Ge2Ga2Te5 (space group P-3m1) | rev-vdW-DF2 | ΔH_f: -0.13 eV/atom
w-BAs | PBEsol | ΔH_f: -0.02 eV/atom
Hg3 Se1 Te2 (space group P3m1) | PET-OMAD-S+D3(BJ) (machine-learned potential) | ΔH_f: -0.06 eV/atom
CdHgZnTe3 (space group P3m1) | PBE+D3(BJ) | ΔH_f: -0.21 eV/atom
Cd1 Ga4 O8 Sn1 (space group F4̄3m) | PBEsol | ΔH_f: -1.67 eV/atom
Au1 Ga3 (space group Fm3̄m) | PBE | ΔH_f: -0.06 eV/atom
Br1 Cs2 I5 Sn1 (space group I4mm) | PBE+D3 | ΔH_f: -1.46 eV/atom
Al1 Au1 Se2 (space group P3̄m1) | LDA | ΔH_f: -0.29 eV/atom
Fe4STe3 (space group Amm2) | PBE+D3(BJ) | ΔH_f: -0.15 eV/atom
Cd2 S7 Se1 Zn6 (space group Cm) | PET-OMAD-S (machine-learned potential) | ΔH_f: -0.74 eV/atom
Bi1 Ni2 Sb1 Y2 (space group R3m) | LAK (remark: doubtful: it includes the strain energy of another functional's geometry) | ΔH_f: -0.69 eV/atom
ordered InSe₀.₇₅S₀.₂₅ (space group P3m1) | r2SCAN+D3(BJ) | ΔH_f: -0.68 eV/atom
C1 N7 Ta8 (space group Pm) | r2SCAN | ΔH_f: -0.88 eV/atom
Nd1 Pd4 V8 (space group I4/mmm) | PBE | ΔH_f: -0.05 eV/atom
S4 Sn1 W1, nanosheet | PBE | ΔH_f: -0.29 eV/atom
Al1 Cu1 O1 Se1 (space group R3m) | PBE+D3(BJ) | ΔH_f: -0.83 eV/atom